First-principles data

We ran rev-vdW-DF2//r2SCAN+rVV10 on the etch step (*O)2Si(OH)2 + H2O(g) → (*O)Si(OH)3 + *OH (H2O breaking the Si-O back bond; once the site has reacted with 1 H2O) on amorphous SiO$_2$ surface with a coverage of 4.1 OH/nm² (scission of the 1.63 Å bond at the Si with starting Si-O bonds of 1.62, 1.63, 1.63 and 1.64 Å, in-plane cell area 1.45 nm²) (remark: r2SCAN+rVV10 missed its lab check on barriers; a higher saddle may lie on the way; one patch of a glass that a learned potential made; one site of one small amorphous model; the surface is metastable, as it has a lower form) and found that its energy barrier from the adsorbed reactants to the transition state is 1.70 eV, its ΔE$_{TS}$ vs. isolated reactants is 0.96 eV and its backward barrier is 1.36 eV.